rutile GeO2:W (P42/mnm) with W_Ge on 6.25% of Ge sites, 2.2×10²¹ cm⁻³, periodic array of neutral dopants, at the undoped r2SCAN lattice, site symmetry mmm, no spin-orbit coupling / TASK on r2SCAN geometries (remark: not checked against measurements; another form is close in energy, and other methods may prefer it) / W d-band center (majority spin, in the conduction band) relative to the valence band maximum: 3.96 eV / E_min(W d, majority spin, CB) − E_VBM: 3.91 eV / majority-spin W d CB resonance, upper edge above E_v: 3.99 eV / filling of the majority-spin tungsten d level in the conduction band: 0.0 % / tungsten share of the majority-spin W d band in the conduction band: 77 %